Calculated properties

Within PET-OMAD-S (machine-learned potential), the (110) surface of AgCu2Al3 (space group P2/m) (9.5 Å film) is found to have an E$_{surf}$ of 1.1 J/m^2.

Within PET-OMat-S+D3(BJ) (machine-learned potential), the (11$\bar{2}$0) surface of rhombohedral AgBiS$_2$ (space group R$\bar{3}$m) (thickness t = 6.2 Å) is found to have an E$_{surf}$ of 0.5 J/m^2.

Within r²SCAN, the (0001) surface of ilmenite-type MgGeO3 (space group R-3) (4.6 Å film) is found to have an E$_{surf}$ of 1.2 J/m^2.

The (11$\bar{2}$0) surface of trigonal Sn$_3$CGe$_2$ (space group P3m1) (thickness t = 8.1 Å) was studied in r²SCAN, where its E$_{surf}$ equals 0.6 J/m^2.

The (110) surface of tetragonal PtNiSi$_2$ (space group P4mm) (thickness t = 6.9 Å) was studied in PET-OMat-S (machine-learned potential), where its E$_{surf}$ equals 0.7 J/m^2.

Within PET-OMAD-S (machine-learned potential), the (100) surface of Li2Sn5 (space group P4/mbm) (5.1 Å film) is found to have an E$_{surf}$ of 0.4 J/m^2.

The (11$\bar{2}$0) surface of trigonal In$_2$AlP$_2$As (space group P3m1) (thickness t = 6.2 Å) was studied in r2SCAN+D3(BJ) (remark: doubtful: it includes the strain energy of another functional's geometry), where its E$_{surf}$ equals 0.9 J/m^2.

Within vdW-DF-cx, the (11-20) surface of delafossite CuInO2 (space group R-3m) (8.4 Å film) (remark: doubtful: it includes the strain energy of another functional's geometry) is found to have an E$_{surf}$ of 1.2 J/m^2.